crystal	space group	case	method	remark	result
Ti3Fe2Al	P4/mmm	neutral Fe-on-Ti antisite (13-fold site), 24-atom cell	PBEsol	-	average DOS within approximately ±0.4 eV of the Fermi level 0.779 states/eV per atom; spin polarization near the Fermi level -4.19 %; M_tot per cell 2.558 μ_B; largest single-site spin moment (m_max) 2.110 μ_B
Al6Ni2Co3Rh	Fmmm	-	PBEsol	-	average DOS within approximately ±0.4 eV of the Fermi level 0.541 states/eV per atom; spin polarization near the Fermi level -0.34 %; largest single-site spin moment (m_max) 0.267 μ_B
TaZrAlO6	P42nm	-	MACE-MPA-0 (machine-learned potential)	-	Hill shear modulus 99.14 GPa; isotropic Young's modulus in the Voigt–Reuss–Hill (VRH) scheme 254.2 GPa; elastic constant C11 250.9 GPa; elastic constant C12 162.1 GPa; elastic constant C13 130.6 GPa; elastic constant C33 431.4 GPa
Al4Ni2RhIr	-	(11-20) thin film, film thickness ~8 Å, {110}-oriented with respect to the parent cubic axes, Co in place of the outermost Al	N12	-	workfunction 4.68 eV
AlTa4Ge	I422	Bi on the Ge site, sublattice concentration 1/4	BEEF-vdW	-	average DOS within approximately ±0.4 eV of the Fermi level 0.636 states/eV per atom
Pt5YMg4	P4/mmm	neutral Pt vacancy defect (site 1 of 3), 40-atom supercell	vdW-DF2	-	average DOS within approximately ±0.4 eV of the Fermi level 0.331 states/eV per atom
iridium trifluoride (IrF3)	R-3c	(11-20) slab, 4.9 Å thick	r2SCAN	-	surface energy 1.37 J/m^2
SnGaFeZr6	P-6	-	PBEsol	-	ΔE_mix vs. P-62m Zr6FeGa2 and P-62m Zr6FeSn2 1.129 meV per atom
PtPdRb2O4	Amm2	(010) slab, 7.3 Å thick	PBEsol	-	workfunction 3.71 eV
Li5PbNb2O8	P2	close pair	HSE06	doubtful: it includes the strain energy of another functional's geometry	defect–defect interaction energy (negative if attractive) -1.959 eV
SnPb3Se2Te2	R3m	neutral Te vacancy defect (next to 6 Pb), 32-atom supercell	MGGAC	-	calculated widest band gap in the vicinity of the Fermi level 0.497 eV; calculated E_LUMO − E_HOMO 0.497 eV
In3P2Sb	P3m1	neutral P interstitial, 48-atom supercell	r2SCAN	-	maximum change in position of a host atom 0.213 Å